r2SCAN predicts that the 10 non-hydroxyl O atoms (those within 4 Å of the defect) at interstitial H (charge +1; as a hydroxyl; nearest metals Ga at 2.4 Å, In at 2.6 Å, Ga at 2.8 Å, Ga at 2.9 Å and Zn at 3.0 Å) in a-InGaZnO₄ (remark: not checked against measurements; a learned potential made the glass; includes a lasting rearrangement of the glass; without the cell's charged background, about 0.2 eV higher per unit of positive charge) has a mean initial-state O 1s binding-energy shift (relative to the same atoms without the defect) of 0.16 eV.